Simulation summary

Formula	Space group	Theory	Formation energy [eV atom⁻¹]
cubic K$_3$YF$_6$	Fm$\bar{3}$m	DFT (r2SCAN)	-3.50